Task: estimate the r2SCAN, without spin-orbit coupling, over all directions result for Zn2SiO4 (space group I-42d, No. 122).
Answer: me* 0.36 mₑ

Task: estimate the r2SCAN+rVV10 result for Ru8Bi2BaO24 (space group P21/m, No. 11).
Answer: modulus of rigidity 42 GPa and Young's modulus E 110 GPa

Task: estimate the r2SCAN meta-GGA result for Pd2NiTi (space group Cmcm, No. 63).
Answer: magnetic moment 0.00 μB/atom

Q: What does HSEsol give for BeZnGeSiN4 (space group Pmc21, No. 26)?
A: The calculated band-gap energy is 4.36 eV.